C₈H₁₆N₆S₂ (C2/c); r2SCAN+rVV10; hydrostatic bulk modulus: 10.3 GPa
intermetallic BaSrZnGa (R3m); r2SCAN+rVV10; hydrostatic bulk modulus: 18.3 GPa
cobalt niobium selenide (CoNb₃Se₈) (Pmm2); r2SCAN+rVV10; hydrostatic bulk modulus: 37.2 GPa
Nb2V3Mn (R-3m); r2SCAN; hydrostatic bulk modulus: 173 GPa
intermetallic Ba₂CaZn (P4/mmm); r2SCAN; hydrostatic bulk modulus: 15.8 GPa
barium tin sulfide (Ba₃Sn₂S₇) (P2₁/c); r2SCAN+rVV10; hydrostatic bulk modulus: 33.5 GPa
ZnBa₂Te₂F₂ (P4̄m2); r2SCAN+rVV10; hydrostatic bulk modulus: 45.3 GPa
Bi₂GeO₅ (Pnma); r2SCAN; hydrostatic bulk modulus: 42.7 GPa
Ba5Al3F19 (I4/m); r2SCAN; hydrostatic bulk modulus: 62.0 GPa
TiBa₂Se₂S₂ (I4/mmm); r2SCAN+rVV10; hydrostatic bulk modulus: 58.8 GPa
magnesium arsenide (MgAs₂) (P2₁/c); r2SCAN+rVV10; hydrostatic bulk modulus: 42.4 GPa
La2Y6Sc (P-6m2); r2SCAN; hydrostatic bulk modulus: 34.5 GPa
ordered Ba₀.₁₈₇₅Sr₀.₀₆₂₅Ca₀.₇₅ (P4/mmm); r2SCAN; hydrostatic bulk modulus: 13.6 GPa
Tl₂ZrB₂O₆ (R3̄m); r2SCAN+rVV10; hydrostatic bulk modulus: 47.1 GPa
Sb₄O₂S₃ (P1̄); r2SCAN+rVV10; hydrostatic bulk modulus: 15.0 GPa
LaTaON2 (P21/c); r2SCAN; hydrostatic bulk modulus: 210 GPa
HfTaP₃O₁₂ (R3c); r2SCAN; hydrostatic bulk modulus: 82.3 GPa
Cu2AlBSe4 (I-4); r2SCAN; hydrostatic bulk modulus: 83.1 GPa
barium scandium fluoride (BaScF₅) (Immm); r2SCAN; hydrostatic bulk modulus: 58.7 GPa
intermetallic TiNbZn₂ (P4/mmm); r2SCAN; hydrostatic bulk modulus: 132 GPa
barium ruthenium silicide (BaRuSi) (Cmcm); r2SCAN+rVV10; hydrostatic bulk modulus: 15.4 GPa
Zr6GaC4 (Cmcm); r2SCAN; hydrostatic bulk modulus: 173 GPa
intermetallic NbV₃W (C2/m); r2SCAN; hydrostatic bulk modulus: 165 GPa
La₅Si₂As₂ (Cmce); r2SCAN+rVV10; hydrostatic bulk modulus: 66.4 GPa
hafnium(IV) sulfide (HfS₂) (P6₃/mmc); r2SCAN+rVV10; hydrostatic bulk modulus: 22.2 GPa; vs measured: HfS2 (P-3m1): bulk modulus 31.9 GPa
HfSnB₂O₆ (R3̄); r2SCAN; hydrostatic bulk modulus: 107 GPa
intermetallic CaLa₅Zn₆ (Cmmm); r2SCAN; hydrostatic bulk modulus: 46.7 GPa
CrLaO₄F (C2/m); r2SCAN; hydrostatic bulk modulus: 55.5 GPa
barium rhodium oxide (Ba₂RhO₄) (I4₁/acd); r2SCAN; hydrostatic bulk modulus: 112 GPa
LaCN₂F (Cmcm); r2SCAN; hydrostatic bulk modulus: 104 GPa
Ba₂GeN (Pnma); r2SCAN+rVV10; hydrostatic bulk modulus: 36.5 GPa
intermetallic MgHfZrZn (P4mm); r2SCAN; hydrostatic bulk modulus: 79.6 GPa